DFT results

r²SCAN gives WPt5 (P4/mmm) (at 15 GPa) an a of 2.719 Å, a unit-cell edge length c of 11.89 Å, a ρ of 21.90 g/cm³, a ⟨dNN⟩ of 2.715 Å, a minimum first-shell coordination distance d_min of W of 2.711 Å and a longest W bond length in the first coordination shell of 2.719 Å.
r²SCAN gives Na4Si3Ge (Pmm2) (-1% biaxial strain in the (010) plane) an a of 3.784 Å, a b-axis lattice constant of 4.716 Å, a unit-cell edge length c of 10.56 Å, a ρ of 2.193 g/cm³, a ⟨dNN⟩ of 2.689 Å and a minimum first-shell coordination distance d_min of Na of 3.035 Å.